Computed values

| Formula | Case | Theory | Remark | d(Mg–O) between the attacked and leaving atoms [Å] | Mg(attacked)–N(molecule) distance [Å] | Distance d(N–H) between the molecule's N and the H being transferred [Å] | Distance between the leaving O and the transferred H [Å] |
|---|---|---|---|---|---|---|---|
| amorphous MgSiO3 | reaction Mg-O + NH3 → Mg-NH2 + H-O of one molecule with one Mg-O bond, at one 1.91 Å bond picked for a low transition state, with the attacked Mg bonded to 5 O, and the leaving O to 1 Si and 2 Mg at angles of 88° and 170° to the bond, in the product | r2SCAN+rVV10 | a learned potential made the glass; other bonds change too; the attacked bond doesn't fully break | 2.15 | 2.07 | 3.00 | 0.99 |